At the GGA-PBE level, BaSc₂Ga₂ (I4/mmm) shows a density of 4.48 g/cm³, an energy above competing phases of 191 meV/atom, a cohesive energy of 3.38 eV/atom and a states at Fermi level of 1.38 per eV per atom.